Calculations on an In atom (bonded to 5 O; to 4 O without the defect; 3.64 Å from the defect) at an O vacancy holding one H (charge +1; as H on metal; the missing O was bonded to 4 In; nearest metals In at 2.0 Å, In at 2.0 Å, In at 2.3 Å, In at 3.6 Å and In at 3.6 Å) in amorphous oxide with a metal composition of In:Ga:Zn = 5:1:3 with r2SCAN (remark: not checked against measurements; a learned potential made the glass; without the cell's charged background, about 0.2 eV higher per unit of positive charge; with the core hole its sign may differ) yield an initial-state In 1s binding-energy shift (relative to its element's mean in the defect-free film) of -0.19 eV and an initial-state In 1s binding-energy shift (relative to the same atom without the defect) of -0.28 eV.